First-principles data

SrSbO₂Cl (Cmcm, #63); DFT (r2SCAN); lattice vibrational free energy at 50 K 46 meV per atom; lattice vibrational free energy at 100 K 43 meV per atom; lattice vibrational free energy at 200 K 28 meV per atom; lattice vibrational free energy at 298 K 4 meV per atom; lattice vibrational free energy at 600 K -111 meV per atom; lattice vibrational free energy at 1000 K -321 meV per atom
Ca2MgSb2 (Cmc21); r2SCAN+rVV10; lattice vibrational free energy at 50 K 26 meV per atom; lattice vibrational free energy at 100 K 21 meV per atom; lattice vibrational free energy at 200 K -1 meV per atom; lattice vibrational free energy at 298 K -35 meV per atom; lattice vibrational free energy at 600 K -181 meV per atom; lattice vibrational free energy at 1000 K -436 meV per atom
2H-SiC (P63mc); DFT (r2SCAN); lattice vibrational free energy at 50 K 112 meV per atom; lattice vibrational free energy at 100 K 112 meV per atom; lattice vibrational free energy at 200 K 110 meV per atom; lattice vibrational free energy at 298 K 103 meV per atom; lattice vibrational free energy at 600 K 58 meV per atom; lattice vibrational free energy at 1000 K -51 meV per atom
NiCaP₄O₁₂ (C2/c, #15); r2SCAN+U; lattice vibrational free energy at 50 K 97 meV per atom; lattice vibrational free energy at 100 K 95 meV per atom; lattice vibrational free energy at 200 K 88 meV per atom; lattice vibrational free energy at 298 K 75 meV per atom; lattice vibrational free energy at 600 K 3 meV per atom; lattice vibrational free energy at 1000 K -143 meV per atom
Sr₃Te₂Se (P-3m1, #164); r2SCAN+rVV10; lattice vibrational free energy at 50 K 18 meV per atom; lattice vibrational free energy at 100 K 12 meV per atom; lattice vibrational free energy at 200 K -16 meV per atom; lattice vibrational free energy at 298 K -56 meV per atom; lattice vibrational free energy at 600 K -223 meV per atom; lattice vibrational free energy at 1000 K -503 meV per atom
Ga₃InSb₄ (P-43m, #215); r2SCAN+rVV10; lattice vibrational free energy at 50 K 25 meV per atom; lattice vibrational free energy at 100 K 19 meV per atom; lattice vibrational free energy at 200 K -6 meV per atom; lattice vibrational free energy at 298 K -41 meV per atom; lattice vibrational free energy at 600 K -194 meV per atom; lattice vibrational free energy at 1000 K -456 meV per atom
LaKTe₂ (R-3m, #166); r2SCAN+rVV10; lattice vibrational free energy at 50 K 17 meV per atom; lattice vibrational free energy at 100 K 9 meV per atom; lattice vibrational free energy at 200 K -21 meV per atom; lattice vibrational free energy at 298 K -64 meV per atom; lattice vibrational free energy at 600 K -237 meV per atom; lattice vibrational free energy at 1000 K -528 meV per atom
InCa₆O₈ (Fm-3m, #225); DFT (r2SCAN); lattice vibrational free energy at 50 K 53 meV per atom; lattice vibrational free energy at 100 K 52 meV per atom; lattice vibrational free energy at 200 K 43 meV per atom; lattice vibrational free energy at 298 K 26 meV per atom; lattice vibrational free energy at 600 K -67 meV per atom; lattice vibrational free energy at 1000 K -247 meV per atom
CdI2-type SiS2 (P-3m1); r2SCAN+rVV10; lattice vibrational free energy at 50 K 56 meV per atom; lattice vibrational free energy at 100 K 55 meV per atom; lattice vibrational free energy at 200 K 47 meV per atom; lattice vibrational free energy at 298 K 30 meV per atom; lattice vibrational free energy at 600 K -59 meV per atom; lattice vibrational free energy at 1000 K -234 meV per atom
InCsP₂O₇ (P2₁/c, #14); DFT (r2SCAN); lattice vibrational free energy at 50 K 86 meV per atom; lattice vibrational free energy at 100 K 83 meV per atom; lattice vibrational free energy at 200 K 72 meV per atom; lattice vibrational free energy at 298 K 54 meV per atom; lattice vibrational free energy at 600 K -33 meV per atom; lattice vibrational free energy at 1000 K -199 meV per atom
SrSi7P10 (P1); DFT (r2SCAN); lattice vibrational free energy at 50 K 56 meV per atom; lattice vibrational free energy at 100 K 54 meV per atom; lattice vibrational free energy at 200 K 43 meV per atom; lattice vibrational free energy at 298 K 23 meV per atom; lattice vibrational free energy at 600 K -74 meV per atom; lattice vibrational free energy at 1000 K -260 meV per atom
NdPS (Pnma, #62); DFT (r2SCAN); lattice vibrational free energy at 50 K 38 meV per atom; lattice vibrational free energy at 100 K 36 meV per atom; lattice vibrational free energy at 200 K 20 meV per atom; lattice vibrational free energy at 298 K -5 meV per atom; lattice vibrational free energy at 600 K -125 meV per atom; lattice vibrational free energy at 1000 K -342 meV per atom
YPd2Ga (Pnma); DFT (r2SCAN); lattice vibrational free energy at 50 K 24 meV per atom; lattice vibrational free energy at 100 K 19 meV per atom; lattice vibrational free energy at 200 K -5 meV per atom; lattice vibrational free energy at 298 K -40 meV per atom; lattice vibrational free energy at 600 K -192 meV per atom; lattice vibrational free energy at 1000 K -453 meV per atom
Sm3NiGaS7 (P63); DFT (r2SCAN); lattice vibrational free energy at 50 K 36 meV per atom; lattice vibrational free energy at 100 K 32 meV per atom; lattice vibrational free energy at 200 K 15 meV per atom; lattice vibrational free energy at 298 K -12 meV per atom; lattice vibrational free energy at 600 K -138 meV per atom; lattice vibrational free energy at 1000 K -364 meV per atom
C₄H₆FN₃Zn (I-42d, #122); r2SCAN+rVV10; lattice vibrational free energy at 50 K 197 meV per atom; lattice vibrational free energy at 100 K 195 meV per atom; lattice vibrational free energy at 200 K 190 meV per atom; lattice vibrational free energy at 298 K 180 meV per atom; lattice vibrational free energy at 600 K 128 meV per atom; lattice vibrational free energy at 1000 K 22 meV per atom
B8O (Cm); DFT (r2SCAN); lattice vibrational free energy at 50 K 138 meV per atom; lattice vibrational free energy at 100 K 138 meV per atom; lattice vibrational free energy at 200 K 136 meV per atom; lattice vibrational free energy at 298 K 133 meV per atom; lattice vibrational free energy at 600 K 100 meV per atom; lattice vibrational free energy at 1000 K 11 meV per atom